Ca2Os3Zn in P6_3/mmc, No. 194 by DFT-LDA → density 11.62 g/cm³, energy above competing phases 111 meV/atom, states at Fermi level 0.84 per eV per atom
Ni8Ir15Au4 in C2/m, No. 12 by DFT (r2SCAN) → density 18.48 g/cm³, energy above competing phases 73 meV/atom, cohesive energy 5.78 eV/atom, states at Fermi level 0.93 per eV per atom
ScInO3 in Ibca, No. 73 by DFT (r2SCAN) → density 5.50 g/cm³, energy above competing phases 35 meV/atom, cohesive energy 5.81 eV/atom
Hf2ZnGeSi2Se in P4/nmm, No. 129 by DFT (r2SCAN) → density 8.74 g/cm³, energy above competing phases 63 meV/atom, cohesive energy 4.95 eV/atom, states at Fermi level 0.16 per eV per atom
Fr in Im-3m, No. 229, non-spin-polarized by r²SCAN+rVV10 → density 3.28 g/cm³, states at Fermi level 1.255 per eV per atom
BeGaAlO4 in R-3, No. 148 by DFT (r2SCAN) → density 3.76 g/cm³, energy above competing phases 46 meV/atom, cohesive energy 5.84 eV/atom
ordered Sn0.5Si0.5Se2 in I-4, No. 82 by DFT (r2SCAN) → density 4.33 g/cm³, energy above competing phases 13 meV/atom, cohesive energy 3.46 eV/atom
ZrNbC2 in P63/mmc by DFT (r2SCAN) → density 7.16 g/cm³, energy above competing phases 65 meV/atom, cohesive energy 7.62 eV/atom, states at Fermi level 0.60 per eV per atom
Fe4CoSn4 in I4/m, No. 87 by DFT (r2SCAN) → density 7.47 g/cm³, cohesive energy 3.85 eV/atom, states at Fermi level 0.326 per eV per atom
Na2Li9MgGeV11O36 in P1, No. 1 by DFT (r2SCAN) → density 2.94 g/cm³, energy above competing phases 24 meV/atom, cohesive energy 5.40 eV/atom
Li18CaMg2Hf6Zr6N24 in C2/m by DFT (r2SCAN) → density 5.92 g/cm³, energy above competing phases 47 meV/atom, cohesive energy 5.24 eV/atom
Hf3N2Te in P63/mmc by DFT (r2SCAN) → density 12.78 g/cm³, energy above competing phases 273 meV/atom, cohesive energy 6.44 eV/atom, states at Fermi level 0.21 per eV per atom
CuCr2Se4 in Fd-3m by DFT (r2SCAN) → density 5.75 g/cm³, energy above competing phases -39 meV/atom, cohesive energy 3.71 eV/atom, states at Fermi level 0.34 per eV per atom; vs lab value: density 5.818 g/cm³ (spinel, ceramic, X-ray density)
Ti5MoSn3 in P6_3/mcm, No. 193 by DFT (r2SCAN) → density 7.05 g/cm³, energy above competing phases 76 meV/atom, cohesive energy 4.62 eV/atom, states at Fermi level 0.70 per eV per atom
CsAlSe2 in C2/c, No. 15 by DFT (r2SCAN) → density 4.10 g/cm³, energy above competing phases 11 meV/atom, cohesive energy 3.72 eV/atom
LiTaN2 in R-3m by DFT (r2SCAN) → density 8.61 g/cm³, energy above competing phases 47 meV/atom, cohesive energy 6.01 eV/atom